{"formula": "isolated neutral As–Nb atom pair", "case": "lowest electronic state found, classical scattering by the repulsive part of the potential, by centre-of-mass energy", "xc": "scalar-relativistic Hartree-Fock", "remark": "not checked against measurements", "transport cross section at 100 eV [Å²]": 4.60, "transport cross section at 300 eV [Å²]": 2.82, "transport cross section at 1000 eV [Å²]": 1.49, "transport cross section at 3000 eV [Å²]": 0.798}
{"formula": "isolated neutral Ne–Zr atom pair", "case": "lowest electronic state found, classical scattering by the repulsive part of the potential, by centre-of-mass energy", "xc": "scalar-relativistic LDA", "remark": "not checked against measurements", "transport cross section at 100 eV [Å²]": 3.04, "transport cross section at 300 eV [Å²]": 1.76, "transport cross section at 1000 eV [Å²]": 0.892, "transport cross section at 3000 eV [Å²]": 0.406}
{"formula": "isolated neutral N–Nb atom pair", "case": "lowest electronic state found, classical scattering by the repulsive part of the potential, by centre-of-mass energy", "xc": "scalar-relativistic r²SCAN", "remark": "not checked against measurements", "transport cross section at 100 eV [Å²]": 2.46, "transport cross section at 300 eV [Å²]": 1.52, "transport cross section at 1000 eV [Å²]": 0.736, "transport cross section at 3000 eV [Å²]": 0.325}
{"formula": "an isolated pair of neutral He and Rb atoms", "case": "lowest electronic state found, classical scattering by the repulsive part of the potential, by centre-of-mass energy", "xc": "scalar-relativistic CCSD(T)", "remark": "not checked against measurements", "transport cross section at 100 eV [Å²]": 1.69, "transport cross section at 300 eV [Å²]": 0.793, "transport cross section at 1000 eV [Å²]": 0.288, "transport cross section at 3000 eV [Å²]": 0.0998}